First-principles data

When Ir2Pt (space group Cmcm) is calculated with r2SCAN+rVV10, the density of electronic states g(E) within roughly 0.2 eV on either side of the Fermi level is 1.106 states/eV per atom.
We ran hybrid DFT (HSE06) on LaPt (space group Fm-3m) and found that its density of electronic states g(E) within roughly 0.2 eV on either side of the Fermi level is 0.462 states/eV per atom and its ⟨vF⟩ is 8.021 10⁵ m/s.